Formula, Symmetry, Case, Theory, Remark, Formation energy [eV]
Cd₄HgSSe₄, "Imm2, No. 44", "neutral native selenium interstitial (Seᵢ), 30-atom supercell, elemental reference states", PBEsol, -, 1.42
Sr2Au2Al, C2/m, "neutral Al vacancy, 30-atom cell, from the pure elements", mBEEF, doubtful: it includes the strain energy of another functional's geometry, 0.99